Simulation summary

[r2SCAN+rVV10//rev-vdW-DF2] bond scission of adsorbed HCN that gives CN* and H* on platinum (111) (remark: the same calculation in rev-vdW-DF2 missed its lab check): activation barrier from the adsorbed reactant = 0.88 eV, energy of the transition state relative to the gas-phase reactant = -0.48 eV
[TASK on r2SCAN+rVV10 geometries] hexagonal 2H-MoSe2 (P63/mmc) with Se sites 1% occupied by Sb (3.2×10²⁰ dopants/cm³), layered bulk, neutral dopants in a periodic supercell, undoped r2SCAN+rVV10 lattice parameters, without SOC (remark: not checked against measurements): calculated band gap of the undoped host = 1.223 eV
[PBEsol] Si(001)-2×1 with all other surface sites capped by H, band of the rock of CH3 bonded to Si (2 modes per cell) at the reacting site after the step SiH3CH3(g) → SiH3* + CH3* (at the two atoms of one dimer (bare Si and bare Si)), A_cell = 2.4 nm² (remark: not checked against measurements; the product may have lower forms; rough, from few k-points): infrared intensity (per cell, summed over both in-plane directions) = 200 km/mol
[B3LYP-D4/C-PCM with no outer waters] aqueous [Hg(C5H7O2)(H2O)3]⁺ ion, roughly seesaw, singlet, ligand bound by 1 C; ligand, in any protonation state: acetylacetonate: highest harmonic wavenumber = 3840 cm-1
[r2SCAN] amorphous In-Ga-O with In:Ga = 3:1, interstitial H (charge -1) (remark: not checked against measurements; a learned potential made the glass; without the cell's charged background, about 0.2 eV higher per unit of positive charge; with the core hole its sign may differ; some sites may ionize in a larger cell; some sites aren't minima in HSE06; some sites include a lasting rearrangement of the glass; most sites probably have a lower form): initial-state O 1s binding-energy shift (averaged over the O within 4 Å of the defect, relative to the same atoms without it, mean over 34 sites) = -0.11 eV, initial-state O 1s binding-energy shift (averaged over the O within 4 Å of the defect, relative to the same atoms without it, lowest of 34 sites) = -0.23 eV, initial-state O 1s binding-energy shift (averaged over the O within 4 Å of the defect, relative to the same atoms without it, highest of 34 sites) = 0.07 eV
[rev-vdW-DF2] adsorbed SiCl4 on the silicon-terminated (110) surface of Mo3Si already bearing 3.0 CO per square nanometer, lateral cell area: 1.35 nm²: longest Cl-Si bond length within the adsorbate = 2.06 Å
[r2SCAN on HSE06 geometries] wurtzite AlN (P63mc), silicon-hafnium pair (Si_Al–Hf_Al), charge state +1, total spin 1/2, approximate point group C1 (remark: sensitive to the k-mesh): net spin on all the Al atoms = 0.22 electrons, net spin on all the Hf atoms = 0.47 electrons, net spin on all the N atoms = 0.29 electrons, net spin on all the Si atoms = 0.02 electrons
[r2SCAN ΔSCF] amorphous In-Ga-Zn oxide (In:Ga:Zn = 1:4:1), Ga atom (neighbours O at 1.84, 1.90, 1.96 and 1.96 Å; H at 1.70 Å; nearest metal Ga at 3.20 Å; 1.7 Å from the defect) at interstitial H (charge -1; as H on metal; nearest metals Ga at 1.7 Å, Ga at 1.8 Å, Ga at 2.7 Å, Ga at 2.9 Å and Zn at 3.2 Å) (remark: not checked against measurements; a learned potential made the glass; usually not the lowest form at this charge; without the cell's charged background, about 0.2 eV higher per unit of positive charge): core-level Ga 2p binding-energy shift (relative to its element's mean in the defect-free film) = -0.52 eV
[HSE06 on r2SCAN geometries] amorphous Ga-Zn-O with Ga:Zn = 1:2, Zn atom (bonded to 4 O; 3.21 Å from the defect) at an O vacancy (charge +2; the missing O was bonded to 4 Zn; nearest metals Zn at 2.4 Å, Zn at 2.5 Å, Zn at 2.7 Å, Zn at 2.8 Å and Zn at 3.2 Å) (remark: such values missed their lab check; a learned potential made the glass; the sign means little, as η is near 1): quadrupole coupling C_Q of ⁶⁷Zn = -27.6 MHz
[PBEsol] amorphous-phase Ru36Al54O10, prepared by the melt-quenching technique (remark: its elements have begun to separate, so it may depend on the cell's size; a learned potential made the glass): shortest distance from O to the nearest O = 2.44 Å, shortest distance from O to the nearest Ru = 2.21 Å, shortest distance from O to the nearest Al = 1.74 Å, shortest distance from Ru to the nearest Ru = 2.33 Å, shortest distance from Ru to the nearest Al = 2.30 Å, shortest distance from Al to the nearest Al = 2.49 Å
[HSE06 on r2SCAN geometries] amorphous Ga-Zn-O with Ga:Zn = 1:1, O atom (bonded to 1 Ga and 2 Zn; 3.50 Å from the defect) at an O vacancy with one H 2.2 Å away (charge -1; as H on metal; the missing O was bonded to 1 Ga and 3 Zn; the metals nearest to the vacant site are Zn at 1.5 Å, Zn at 1.9 Å, Zn at 2.1 Å, Ga at 2.3 Å and Ga at 3.4 Å) (remark: such values missed their lab check; a learned potential made the glass; the structure isn't a minimum in HSE06; metals trap two of the electrons): quadrupole coupling C_Q of ¹⁷O = 4.43 MHz
[HSE06 ΔSCF] bilayer of a-Hf0.5Zr0.5O2 on top of a-SiO2, Zr atom (bonded to 5 O at 2.01 to 2.33 Å and 1 Hf at 3.63 Å; 1.9 Å from the defect's centre; 3.7 Å into the amorphous Hf0.5Zr0.5O2 from the interface) at an O vacancy (charge 0; 2.7 Å into the amorphous Hf0.5Zr0.5O2 from the interface) in a stack (remark: atoms' shifts narrowly missed their lab check; one small model of the interface): core-level Zr 3d binding-energy shift (relative to the same atom without the defect) = -1.30 eV
[rev-vdW-DF2] subsurface interstitial F under the Ir(100) surface, 1.7 F atoms/nm², most stable site 2.15 to 4.3 Å deep (remark: the real surface reconstructs, unlike this one): height of F above the clean surface's top atoms = -2.66 Å, distance from F to the nearest Ir = 2.03 Å, Bader charge of F = -0.62 e
[ωB97M-V/SMD//B3LYP-D4] aqueous cleavage of the Sn-O bond of Sn(OH)3-OGa(OH)2(H2O) (a cluster model of an oxide of In, Ga, Zn or Sn, such as IGZO or ITO) by water, hydrolysis in pure water, 3 additional explicit water molecules (remark: this method missed its lab check; the metal has fewer neighbors than in many solids, so may react far more easily than its film; the metal may hold too few waters; ωB97M-V's barriers on metals are below measured ones; forms with a further bridge, which can be much lower, were left out): Gibbs energy barrier at 25 °C (largest rise from the reactants or any minimum reached first) = 54.2 kJ/mol, log10 of the Eyring rate per bond in s⁻¹ (25 °C, in pure water) = 3.3
[HSE06] HfO2 (Pca21), magnesium-lanthanum pair (Mg_Hf–La_Hf), lowest-energy configuration for each charge state (remark: the supercell may bias an open shell's anisotropy; not checked against measurements): change in formation energy at a hydrostatic volume change of -1.5% (charge 0) = 269 meV, change in formation energy at a hydrostatic volume change of +1.5% (charge 0) = -270 meV, change in formation energy at -2% biaxial strain in the (001) plane (charge 0) = 262 meV, change in formation energy at +2% biaxial strain in the (001) plane (charge 0) = -317 meV, change in formation energy at -1% strain under uniaxial stress along [100] (charge 0) = -63 meV, change in formation energy at +1% strain under uniaxial stress along [100] (charge 0) = 57 meV
[r2SCAN] reduced-density amorphous InGaZnO4 (ρ = 5.24 g cm⁻³), O atom (bonded to 1 In and 2 Ga; 3.67 Å from the defect) at interstitial H (charge +1; as a hydroxyl; nearest metals Ga at 2.4 Å, In at 2.6 Å, Zn at 2.7 Å, Ga at 2.9 Å and Zn at 3.4 Å) (remark: not checked against measurements; a learned potential made the glass; without the cell's charged background, about 0.2 eV higher per unit of positive charge; with the core hole its sign may differ): initial-state O 1s binding-energy shift (relative to its element's mean in the defect-free film) = 0.55 eV, initial-state O 1s binding-energy shift (relative to the same atom without the defect) = 0.12 eV
[rev-vdW-DF2] inward-diffusion transition state of H at the stepped Rh(211) surface, adsorbed hydrogen at 15.5 atoms per nm² (11 per cell), only the most loosely bound atom going subsurface, between its most favorable sites on the surface and at most 2.15 Å below it: height of H above the clean surface's top atoms = -1.33 Å, distance from H to the nearest Rh = 1.68 Å, distance from H to the nearest other H of the layer = 2.95 Å, Bader charge of H = -0.12 e
[LAK on r2SCAN geometries] amorphous In-Ga-Zn-O (In:Ga:Zn = 3:1:1), In atom (neighbours O at 2.14, 2.17, 2.25, 2.25 and 2.28 Å; H at 1.84 Å; nearest metal Ga at 3.02 Å; 1.84 Å from the defect) at an O vacancy holding two H (charge +2; as one H on metal and a hydroxyl; the missing O was bonded to 4 In; nearest metals In at 2.1 Å, In at 2.5 Å, In at 2.6 Å, In at 3.1 Å and In at 3.7 Å) (remark: such values missed their lab check, which had only other elements; a learned potential made the glass): quadrupole coupling C_Q of ¹¹⁵In = -189 MHz, field-gradient asymmetry η = 0.36
[PBEsol] Σ9(221)[1-10] STGB in CsCl-type RuAl with Mn substituted for Ru, boundary loaded with 3.75 solute atoms per nm²: magnetic moment of the Mn solute = 3.07 μB
[harmonic transition-state theory on RPBE//rev-vdW-DF2] dissociation of adsorbed Al(CH3)3 to adsorbed Al(CH3)2 and CH3 on the Mo(321) surface with (CH3)3CN preadsorbed at a coverage of 3.0 nm⁻², lateral cell area: 1.67 nm² (remark: the layer has a lower arrangement that the search missed; the layer rearranges into a higher form than its reference, and a lower one may exist; the search may have missed a lower arrangement of the layer; may be too fast, as any rise to the separated fragments isn't counted): log10 of the reaction probability per collision from the gas (300 °C, if the layer doesn't block it) = -20.2
[HSE06 on r2SCAN+rVV10 geometries] antipolar orthorhombic Pbca HfO2 with a lanthanum cation fraction of 6.25% and a compensating oxygen-vacancy concentration of 1.56% of O sites, epitaxially strained to the (001) plane of the polar phase at -3% biaxial strain, in its own lowest-energy orientation, single Hf30La2O63 SQS (remark: not checked against measurements): energy relative to the polar Pca21 film = -84.3 meV per formula unit
[rev-vdW-DF2] the reaction Al(CH3CH(CH2)CH3)(acac)* → Al(acac)* + CH3CH(CH2)CH3* on Al/Cu-terminated η2-CuAl(001) (axes b < c < a), acac: acetylacetonate (remark: this method puts whole depositions too far uphill): reaction energy (each species adsorbed separately) = 0.50 eV
[r2SCAN] NbN (P-6m2), Cd migration by the vacancy mechanism, on N's site, paired with a vacancy of N (remark: a structure wasn't relaxed in its final electronic state): Bader charge of Cd (in the lowest state) = -0.70 e, magnetic moment of Cd (in the lowest state) = 0 μB, relaxation volume (in the lowest state) = 18.0 Å³, shortest Cd-Nb distance (in the lowest state) = 2.40 Å, shortest Cd-N distance (in the lowest state) = 2.92 Å
[r2SCAN] Ni replacing Si at the NiSi2(111)/α-quartz SiO2(0001) coincidence interface (Si-terminated NiSi2, O-terminated SiO2), most stable site, one antisite atom per 0.88 nm², matched at 7:4 surface cells, rotated by 19.1°, SiO2 strained by 2.4% and 2.4% (remark: an idealized interface, with no sites tried inside the SiO2; the partner has distorted): shortest Ni-Si distance from the antisite atom = 2.36 Å, shortest Ni-Ni distance from the antisite atom = 2.47 Å, Bader charge of the Ni antisite atom = -0.16 e, Voronoi volume of the Ni antisite atom = 12.6 Å³